Formula; Case; Functional; Remark; Result
gas-phase dissociative electron attachment e⁻ + NbPhF4 → NbPhF3 + F⁻; -; ωB97M-V//ωB97X-D3(BJ); not checked against measurements; thermodynamic threshold energy at 0 K 1.99 eV
NF₃ adsorbed on GaN(0001) with NH₂ on 3/4 of the top Ga atoms and NH₃ on the remaining 1/4; coverage 0.95 per nm², intact; r2SCAN+rVV10; the slab has an unscreened polarization field; "substrate deformation energy E_def,sub 0.00 eV; molecular deformation energy on adsorption 0.00 eV; interaction energy of the strained adsorbate and surface in the distortion/interaction analysis -0.20 eV; adsorption energy contribution from nonlocal vdW correlation -0.13 eV; ΔZPVE upon adsorption 0.01 eV; highest normal-mode wavenumber of the adsorbate in the harmonic approximation 1038 cm^-1"
the aqueous cleavage of the Ge-O bond of Ge(GeH3)(OH)2-OGeH3 (a cluster model of germanium's native oxide) by HCl; 3 further explicit waters, etchant at 1 mol/L, its parts already together, associative path; r2SCAN-D4/SMD//B3LYP-D4; "this method missed its lab check; the change with temperature is unreliable"; log10 of the reaction rate per bond in 1/s from the Eyring equation at 80 °C with the preassociated etchant complex at 1 M 7.8
CH₃N(C)CH₂CNCH* → CH₃N(C)CH₂CNC* + H* on Co(0001); -; r2SCAN+rVV10//rev-vdW-DF2; "not checked against measurements; its magnetic state may differ from rev-vdW-DF2's"; ΔEr (each adsorbed species calculated separately) -0.15 eV
the reactant complex of the gas-phase reaction Hf(CH3O)3Cp + SiH(OSiH3)3 → Hf(Si(OSiH3)3)(CH3O)3 + CpH; "singlet; second reactant: a molecular model of a hydride; surface modeled: silica"; PW6B95-D3(BJ)//ωB97X-D3(BJ); not checked against measurements; H_rel (298 K, separated reactants as zero) -57.7 kJ mol⁻¹
isolated Pd adatom at the B-type step (triangular microfacet) on Ti(0001); -; RPBE; -; total-energy difference, adatom at the base of the step minus adatom on the terrace -0.210 eV
uncovered (111) face of copper; "Cl atom (bonded to 3 Cu of the surface; one of 3 alike) of reacted BiCl3 (split into Bi (on Cu) and 3 × Cl (on Cu)), coverage 1.14 per nm²"; r2SCAN on r2SCAN+rVV10 geometries; other products may be lower; "ground-state QTAIM charge of Cl -0.54 e; final-state Bader charge of Cl, including the core-hole charge -0.02 e; change in adsorbate Bader electron population from the ground state to the core-hole state (overestimates electron transfer) 0.61"
a-As₂Se₃; reaction As-Se + NH3 → As-NH2 + H-Se of one molecule with one As-Se bond, at one 2.42 Å bond picked as typical, with the attacked As bonded to 3 Se, and the leaving Se to 2 As at an angle of 100° to the bond, in the product; r2SCAN+rVV10; a learned potential made the glass; "r(As_attacked–Se_leaving) 3.42 Å; distance of the molecule's nitrogen atom from the attacked arsenic atom 1.86 Å; separation of the migrating hydrogen from the molecule-derived nitrogen 4.39 Å; distance between the leaving Se and the transferred H 1.50 Å"